Simulation summary

Crystal & Symmetry & Case & Method & Remark & Result \\
\hline
CdTiN2 & R-3m & +0.8% biaxial strain in the (0001) plane & DFT (PBEsol) & - & E(ε) − E(0) 1.786 meV per atom; half-trace of the in-plane stress tensor (compression negative) 3.282 GPa \\
ordered Ge0.5Si0.5O2 & #14 & ε_[001] = -1%, uniaxial & rigid-ion Morse (force field) & - & E(ε) − E(0) 1.109 meV per atom; uniaxial stress σ (positive in tension) -3.888 GPa \\
CaTl2Si2 & #99 & -0.5% (110) biaxial strain & SevenNet-0 (machine-learned potential) & - & E(ε) − E(0) 0.249 meV per atom; half-trace of the in-plane stress tensor (compression negative) -0.263 GPa \\
rutile-type SiO2 & - & ε_[100] = +1.5%, uniaxial & DFT (PBEsol) & - & E(ε) − E(0) 1.587 meV per atom; uniaxial stress σ (positive in tension) 4.692 GPa \\
In2Ga2NAs3 & #6 & +0.5% (100) biaxial strain & DFT (PBE) & - & E(ε) − E(0) 0.455 meV per atom; half-trace of the in-plane stress tensor (compression negative) 0.636 GPa \\
ordered Ta0.5Nb0.5N & #12 & uniaxial ε_[100] = -2.4%, ε⊥ = 0 & CHGNet 0.3.0 (machine-learned potential) & - & E(ε) − E(0) 6.042 meV per atom; uniaxial stress σ (positive in tension) -7.558 GPa \\
ordered Sn0.25Ge0.25Si0.5O2 & #6 & +2% (010) biaxial strain & DFT (PBE) & - & E(ε) − E(0) 8.148 meV per atom; half-trace of the in-plane stress tensor (compression negative) 6.737 GPa \\
SeS2 & #5 & -1% (010) biaxial strain & DFT-LDA & - & E(ε) − E(0) 1.258 meV per atom; half-trace of the in-plane stress tensor (compression negative) -0.835 GPa \\
ordered In0.8Ga0.2Sb & #160 & ε_[11-20] = +1%, uniaxial & DFT (PBE) & - & E(ε) − E(0) 0.552 meV per atom; uniaxial stress σ (positive in tension) 0.515 GPa \\
w-InN & - & shear strain of +2.25% between the [11-20] and [0001] directions & PBE+D3(BJ) & - & E(ε) − E(0) 1.067 meV per atom; shear stress 0.961 GPa \\
BaSr2Ti3O9 & #123 & uniaxial ε_[110] = +3%, ε⊥ = 0 & rigid-ion Morse (force field) & - & E(ε) − E(0) 10.21 meV per atom; uniaxial stress σ (positive in tension) 8.542 GPa \\
ordered MoS0.25Te1.75 & #156 & shear strain of +2.25% between the [1-100] and [11-20] directions & rev-vdW-DF2 & - & E(ε) − E(0) 1.980 meV per atom; shear stress 1.155 GPa \\
GeSi2N4 & #160 & uniaxial ε_[1-100] = +2.4%, ε⊥ = 0 & GFN1-xTB (tight binding) & - & E(ε) − E(0) 7.309 meV per atom; uniaxial stress σ (positive in tension) 10.00 GPa \\
ThTc2Si2 & I4/mmm & +1.6% biaxial strain in the (001) plane, other dimensions held & r2SCAN meta-GGA & doubtful & E(ε) − E(0) 9.480 meV per atom \\
Ni2Cu3 & #12 & (001) plane strained biaxially by +2%, remaining dimensions unchanged & DFT (PBE) & - & E(ε) − E(0) 9.401 meV per atom; half-trace of the in-plane stress tensor (compression negative) 6.658 GPa \\
Be2Zn3S4Se & #160 & ε_[11-20] = +1.6%, uniaxial & PET-MAD-S 1.6 (machine-learned potential) & - & E(ε) − E(0) 1.515 meV per atom; uniaxial stress σ (positive in tension) 1.668 GPa \\
PtPdGeSi & Pm & -3% uniaxial strain along [100] & PET-OMat-S (machine-learned potential) & - & E(ε) − E(0) 3.673 meV per atom; uniaxial stress σ (positive in tension) -2.507 GPa \\
ordered Ta0.5Nb2.5Mo3Al2 & #5 & +2.4% (001) biaxial strain & DFT (PBE) & - & E(ε) − E(0) 21.23 meV per atom; half-trace of the in-plane stress tensor (compression negative) 8.564 GPa \\
Ti3Co2NiSi3 & #38 & ε_[100] = +1.5%, uniaxial & PET-OMat-S (machine-learned potential) & - & E(ε) − E(0) 1.343 meV per atom; uniaxial stress σ (positive in tension) 2.301 GPa \\
ordered Ge0.5Si4.5C2 & #8 & +1.5% (100) biaxial strain & PET-MAD-S 1.6 (machine-learned potential) & - & E(ε) − E(0) 5.453 meV per atom; half-trace of the in-plane stress tensor (compression negative) 4.018 GPa \\
ordered Zn0.25Cd0.75O & #215 & ε_[001] = +2.25%, uniaxial & r2SCAN meta-GGA & - & E(ε) − E(0) 0.624 meV per atom; uniaxial stress σ (positive in tension) 0.652 GPa \\
cubic BaTiO3 & - & shear strain of +5.4% between the [110] and [001] directions & DFT-LDA & - & E(ε) − E(0) 14.88 meV per atom; shear stress 7.183 GPa \\
YHf2Ta & #25 & -2.4% (001) biaxial strain & PET-OMat-S (machine-learned potential) & - & E(ε) − E(0) 10.23 meV per atom; half-trace of the in-plane stress tensor (compression negative) -2.843 GPa \\
Sr3HfTiO7 & #107 & +2.4% (001) biaxial strain & DFT (PBEsol) & - & E(ε) − E(0) 14.06 meV per atom; half-trace of the in-plane stress tensor (compression negative) 6.672 GPa \\
GaBP2 & P3m1 & +2% biaxial strain in the (0001) plane, other dimensions held & DFT-LDA & - & E(ε) − E(0) 10.32 meV per atom; half-trace of the in-plane stress tensor (compression negative) 5.173 GPa \\
BaPb & Cmcm & +1.6% biaxial strain in the (001) plane, other dimensions held & MACE-MPA-0 (machine-learned potential) & - & E(ε) − E(0) 3.716 meV per atom; half-trace of the in-plane stress tensor (compression negative) 0.845 GPa \\
TaNbO5 & #25 & shear strain of +1.12% between the [100] and [001] directions & CHGNet 0.3.0+D3(BJ) (machine-learned potential) & - & E(ε) − E(0) 0.197 meV per atom; shear stress 0.392 GPa \\
WS2 & - & 2D sheet, +0.5% in-plane biaxial strain & PET-MAD-S 1.6+D3(BJ) (machine-learned potential) & - & E(ε) − E(0) 0.918 meV per atom; avg. in-plane σ2D (tension > 0) 0.999 N/m \\
Ba2TiSnO6 & #99 & +2% (001) biaxial strain & PET-OMAD-S (machine-learned potential) & - & E(ε) − E(0) 9.566 meV per atom; half-trace of the in-plane stress tensor (compression negative) 5.529 GPa \\
MgZn3O4 & P3m1 & +2.4% biaxial strain in the (0001) plane & rigid-ion Morse (force field) & - & E(ε) − E(0) 5.853 meV per atom; half-trace of the in-plane stress tensor (compression negative) 2.840 GPa \\
KAgTe & #129 & ε_[100] = +1.5%, uniaxial & PET-MAD-S 1.6+D3(BJ) (machine-learned potential) & - & E(ε) − E(0) 0.822 meV per atom; uniaxial stress σ (positive in tension) 0.605 GPa \\
In5GaN6 & #25 & +3% (001) biaxial strain & GFN1-xTB (tight binding) & - & E(ε) − E(0) 9.639 meV per atom; half-trace of the in-plane stress tensor (compression negative) 3.088 GPa \\